Simulation summary

PBEsol predicts that trigonal MnVAsP [P3m1] (at a pressure of 1.5 GPa) has a net spin moment of 0.38 μB per atom.
PBE gives K2NaAsCl6 [Fm-3m] (at 1 GPa) an electron band mass of 0.54 m_e.
rev-vdW-DF2 predicts that monoclinic NbW3S8 [Pm] has an electronic DOS in a window of about ±0.4 eV centered on the Fermi energy of 0.394 states/eV per atom.
PBEsol predicts that hexagonal Au2AgSn [P-6m2] has a ρ_calc of 12.20 g/cm^3.
SevenNet-l3i5 (machine-learned potential) gives rhombohedral YGa2AlO6 [R3] a V/N of 10.8 Å^3/atom.
PBEsol predicts that YNbO4 [P-4m2] (at 6 GPa) has a lattice parameter a of 3.528 Å, a c lattice constant of 5.267 Å, a ρ_calc of 6.226 g/cm^3, a mean nearest-neighbor separation of 2.085 Å, a minimum distance from O to its nearest neighbors of 2.013 Å and a d_max from O to its first coordination shell of 2.530 Å. Experiment gives YNbO4 (β-fergusonite, C2/c) at ambient pressure a density of 5.57 g/cm³ (calculated from cell).
PBE predicts that monoclinic Si [C2/m] (under biaxial strain of -0.8% in the (001) plane) (remark: without LO-TO splitting) has a top zone-centre optical mode of 529 cm⁻¹. In the lab, unstrained Si (Fd-3m) shows a highest zone-centre phonon of 520 cm⁻¹ (Raman scattering).
PBE+D3(BJ) gives PtTe2 [P-3m1] a lowest zone-center optical phonon frequency (negative if imaginary) of 104.8 cm⁻¹.
r2SCAN predicts that monoclinic ordered CdSe0.25Te0.75 [Cm] (under biaxial strain of -1.2% in the (100) plane) has an electron band mass of 0.10 m_e.
r2SCAN gives orthorhombic In2GaTe3 [Immm] a V/N of 28.7 Å^3/atom.
r2SCAN gives tetragonal LiAlO2 [P41212] a single-crystal elastic constant C33 of 181.4 GPa, a single-crystal elastic constant C44 of 64.87 GPa, a Poisson's ratio (Hill) of 0.270, a longitudinal sound velocity vl (polycrystalline) of 8.121 km/s, a S-wave velocity of the polycrystalline material of 4.556 km/s and a ΘD (elastic) of 691.8 K. Measurements on LiAlO2 (phase not stated) find a Debye temperature of 676 K (calorimetric, low-temperature heat capacity).
MACE-MPA-0 (machine-learned potential) gives tetragonal CuIn2Te4 [I-4] (under biaxial strain of -1% in the (100) plane) a ΔE vs. the undeformed cell of 0.502 meV per atom and a mean in-plane stress (negative in compression) of -0.239 GPa.
PBEsol gives orthorhombic ordered Sn0.25Si0.25Ge0.5 [Fmm2] (under biaxial strain of +2% in the (001) plane) a d_max from Si to its first coordination shell of 2.580 Å and an out-of-plane strain ε⊥ for the (001) orientation of -1.758 %.
PBE0@PBE predicts that ZrS2 [P21/c] (+1.6% biaxial strain in the (010) plane, other dimensions held) has a calculated Eg^dir of 2.679 eV.
PBE predicts that Sn2SSe [R-3m] has a bulk modulus of 51 GPa.
MACE-MPA-0 (machine-learned potential) gives MnFePd3Ni3 [P4mm] a V/N of 13.3 Å^3/atom.